LDA run on PbBi₂Te₄, 2D slab finished: computed minimum direct band gap = 1.203 eV
PBEsol run on La₄Zr₃O₁₂ (space group R3̄), (0001)-plane biaxial strain: -0.5% finished: computed minimum direct band gap = 3.994 eV